DFT results

Crystal; Symmetry; Case; Functional; Remark; Result
LiSc2NbO6; R3; Pb substituting for Li, 1 in 4; AK13; -; "net spin magnetic moment per cell 1 μ_B; largest atomic spin magnetic moment 0.664 μ_B"
kesterite-type Cu2ZnGeTe4; -; nickel atom occupying a zinc lattice site, 1 out of 4; PBEsol; doubtful: the moment doesn't fit the electron count, so bands are partly filled on this k-mesh; "net spin magnetic moment per cell 0.592 μ_B; largest atomic spin magnetic moment 0.191 μ_B"
CZTS; I-42m, No. 121; chromium atom occupying a zinc lattice site, 1 out of 5; r2SCAN+rVV10; -; "net spin magnetic moment per cell 4 μ_B; largest atomic spin magnetic moment 3.411 μ_B"
titanium dibromide; -; vanadium atom occupying a titanium lattice site in a sheet, dopant: V, 25%; PBEsol+SOC; doubtful: the cell's symmetry or starting geometry may have kept it from a lower structure; "net spin magnetic moment per cell 2.999 μ_B; largest atomic spin magnetic moment 2.191 μ_B"
copper metasilicate; Pmma, No. 51; phosphorus atom occupying a copper lattice site, 1 out of 6; r2SCAN+D3(BJ); not the ground state; "net spin magnetic moment per cell 4 μ_B; largest atomic spin magnetic moment 0.713 μ_B"
dicalcium manganate; Cmce, No. 64; neutral vacant manganese site, supercell of 28 atoms; PBEsol+U; "not the ground state; doubtful: the moment doesn't fit the electron count, so bands are partly filled on this k-mesh"; "net spin magnetic moment per cell 9.55 μ_B; largest atomic spin magnetic moment 2.793 μ_B"
magnesium orthotitanate; Pbam, No. 55; neutral vacant titanium site, supercell of 28 atoms; r2SCAN; -; net spin magnetic moment per cell 4 μ_B
magnesium acetylide; P4_2/mnm, No. 136; bromine atom occupying a magnesium lattice site, 1 out of 16; LDA; -; "net spin magnetic moment per cell 1 μ_B; largest atomic spin magnetic moment 0.285 μ_B"
Al2Ti2GeO9; C2/m; F substituting for O (site 1 of 7), 1 in 18; LDA; -; "net spin magnetic moment per cell 1 μ_B; largest atomic spin magnetic moment 0.321 μ_B"
tetragonal yttrium niobate; -; tellurium atom occupying a niobium lattice site, 1 out of 10; MS0; -; "net spin magnetic moment per cell 1 μ_B; largest atomic spin magnetic moment 0.156 μ_B"
magnesium orthogermanate; Imma, No. 74; gallium atom occupying a germanium lattice site, 1 out of 4; BLYP; -; "net spin magnetic moment per cell 0.999 μ_B; largest atomic spin magnetic moment 0.139 μ_B"
Cs3MnO3; P1, No. 1; barium atom occupying a cesium lattice site (5-fold site), 1 out of 12; r2SCAN+rVV10; -; "net spin magnetic moment per cell 1 μ_B; largest atomic spin magnetic moment 3.220 μ_B"